Task: estimate the r²SCAN with HSE06 band edges result for sulfur substituting for oxygen in monoclinic HfO2 (Wyckoff position 4e, coordinated by 3 Hf and 1 O at an average distance of 2.19 Å) (remark: a further charge may be stable; a charge may not be stable).
Answer: lowest stable charge -2 e

Q: What does r²SCAN+rVV10//rev-vdW-DF2 give for CN_ads → C_ads + N_ads on Rh(111) (N precoverage 6.0 nm⁻²) (simulation cell of 1.01 nm² in the surface plane) (remark: the same calculation in rev-vdW-DF2 missed its lab check on clean surfaces' barriers; the layer has a lower arrangement that the search missed; the slab's lower magnetic state isn't used)?
A: The activation barrier from the adsorbed reactant is 2.36 eV and the energy of the transition state less that on the clean surface, both relative to the gas is 1.46 eV.

Q: What does HSE06 on r²SCAN geometries give for a Zn atom (bonded to 4 O; 3.17 Å from the defect) at interstitial H (charge -1; as H on metal; nearest metals Zn at 1.6 Å, In at 2.1 Å, Zn at 2.6 Å, Zn at 3.2 Å and Zn at 3.2 Å) in amorphous In-Zn-O with In:Zn = 1:5 (remark: such values missed their lab check; a learned potential made the glass; usually not the lowest form at this charge)?
A: The quadrupole coupling C_Q of ⁶⁷Zn is -23.9 MHz.

Task: estimate the r²SCAN-D4//ωB97X-D3(BJ) result for the gas-phase reaction MoF6 + C6H5OH → Mo(OC6H5)F5 + HF (second reactant: a molecular model of a phenolic hydroxyl; surface modeled: an oxidised carbon mask, or a resist) (remark: not checked against measurements).
Answer: reaction enthalpy at 298 K -22.0 kJ/mol

Q: What does PBEsol on HSE06 geometries give for C on Si's site next to interstitial H in zinc-blende SiGe [F-43m] (an ordered alloy, charge 0, spin 1/2, about C3v symmetry, nucleus: H with 1 C at 1.11 Å, part of the defect, 2.16 Å from the atom with the most spin)?
A: The isotropic ¹H hyperfine coupling a is -8.80 MHz, the axial ¹H hyperfine coupling b (A∥ = a + 2b) is 12.3 MHz and the net spin on the atom (in its Voronoi cell) is 0.104 electrons.

Task: estimate the r2SCAN result for an O atom (bonded to 3 Ga; 3.52 Å from the defect) at an O vacancy holding two H (charge +2; as one H on metal and a hydroxyl; the missing O was bonded to 3 Ga; nearest metals Ga at 2.0 Å, Ga at 2.2 Å, Ga at 2.6 Å, Ga at 3.2 Å and Ga at 3.4 Å) in amorphous In-Ga-O with In:Ga = 1:5 (remark: such values missed their lab check; a learned potential made the glass).
Answer: quadrupole coupling C_Q of ¹⁷O 5.35 MHz and field-gradient asymmetry η 0.26

Task: estimate the ωB97M-V//ωB97X-D3(BJ) result for the gas-phase ion-pair formation e⁻ + InHF2 → InHF⁺ + F⁻ + e⁻ (remark: not checked against measurements).
Answer: thermochemical threshold energy at 0 K 9.10 eV

Q: What does PBE0-D3(BJ) give for the gas-phase reaction [TaMe5]2 → 2 TaMe5 (remark: not checked against measurements; the dimer is a loose pair)?
A: The dissociation enthalpy at 298 K is 14.8 kJ/mol and the reaction entropy at 298 K and 1 bar is 137 J/(mol K).

Task: estimate the r²SCAN+rVV10 result for tetragonal (P42/nmc) Hf0.5Zr0.5O2 with La on 12.5% of the cation sites, Ce on 6.25% of the cation sites and compensating vacancies on 3.12% of the O sites (stress-free, one quasi-random Hf13Zr13La4Ce2O62 cell) (remark: the tetragonal cell is distorted, and is tetragonal only on average).
Answer: mean Born effective charge of La 4.23 e, mean Born effective charge of Hf 5.27 e, mean Born effective charge of Zr 5.39 e, mean Born effective charge of Ce 5.29 e and mean Born effective charge of O -2.68 e

Q: What does r²SCAN with semicore states give for a Zn atom (bonded to 4 O at 1.93 to 2.02 Å) in amorphous Ga-Zn-O with Ga:Zn = 1:2 (quenched sample no. 1, free of defects) (remark: such values missed their lab check; a learned potential made the glass)?
A: The quadrupole coupling C_Q of ⁶⁷Zn is 16.7 MHz.

Q: What does r²SCAN+rVV10 give for SiH2(NMe2)2 adsorbed on Ru(0001), with a quarter layer of O in hcp hollows (2×2) (coverage 0.99 per nm², reacted: split into SiC4H12N2 (on O and Ru) and 2 × H (on Ru), 2 Si-H bonds opened) (remark: not checked against measurements; other products may be lower)?
A: The reactive adsorption energy from the gas (negative if exothermic) is -3.51 eV.

Q: What does HSE06 (partly with r²SCAN force constants) + T-matrix and Boltzmann transport give for antimony substituting for gallium in ZnInGaO4 [R3m] (modeled as ordered, q = +2 defects at 1E20/cm³, no phonon scattering by electrons or holes) (remark: the same calculation in r2SCAN missed its lab check on dopants that give free carriers; the real, disordered material conducts heat much less well)?
A: The mean phonon-defect scattering rate from the mass change alone (0.5 THz) is 0.0030 ns⁻¹, the mean phonon-defect scattering rate from the mass change alone (1 THz) is 0.049 ns⁻¹, the mean phonon-defect scattering rate from the mass change alone (1.5 THz) is 0.28 ns⁻¹, the mean phonon-defect scattering rate from the mass change alone (2 THz) is 0.97 ns⁻¹, the mean phonon-defect scattering rate from the mass change alone (3 THz) is 1.9 ns⁻¹ and the mean phonon-defect scattering rate from the mass change alone (4 THz) is 24 ns⁻¹.

Task: estimate the rev-vdW-DF2 result for Ni in place of one Al atom in the top plane of the Al/Sc-terminated Al3Sc(111) surface (Ni relaxes off the site) (remark: this method missed its lab check on pure metals).
Answer: substitution energy (Ni taken from ferromagnetic solid Ni, Al returned to solid Al) 0.36 eV and segregation energy (from the like site 4.9 Å deep, negative if this site is favored) 0.33 eV

Task: estimate the PBEsol result for Ruddlesden-Popper Ca3Ti2O7 ((001) film at +2% biaxial strain, space group Cmc21, the ideal Ruddlesden-Popper cell's axes a ≤ b) (remark: the same calculation in PBEsol on the r2SCAN+rVV10 structure missed its lab check).
Answer: optical permittivity along a 5.22, optical permittivity along b 5.22 and optical permittivity along c 5.13

Task: estimate the PBEsol + Boltzmann transport with a constant mean free path result for Ta5B6 [Cmmm] (r²SCAN geometry, a < c < b setting) (remark: not checked against measurements).
Answer: transverse orbital magnetoresistance Δρ/ρ (averaged over three axes, with field times mean free path at 100 T nm) 2.1 %, transverse orbital magnetoresistance Δρ/ρ (averaged over three axes, with field times mean free path at 1000 T nm) 52 %, longitudinal orbital magnetoresistance Δρ/ρ (averaged over three axes, with field times mean free path at 100 T nm) 0.79 % and longitudinal orbital magnetoresistance Δρ/ρ (averaged over three axes, with field times mean free path at 1000 T nm) 15 %

Task: estimate the HSE06//r²SCAN+rVV10 result for initially bare β-Si3N4(10-10), after replacing 3.0 N per nm² by 3 F each (1.32 nm² cell) (remark: a rebuilt layer, which a real surface needn't reach).
Answer: highest occupied level of the slab's upper half (relative to vacuum) -7.62 eV and lowest unoccupied level of the slab's upper half (relative to vacuum) -2.54 eV